Calculated properties

With r2SCAN, we obtain for SrBa3H6N2Se12 in P-6, hexagonal (remark: doubtful: the cell and its end members may not have kept one structure) an energy of mixing from Ba2H3NSe6 and Sr2H3NSe6 in the P-62m structure of 1.976 meV/atom.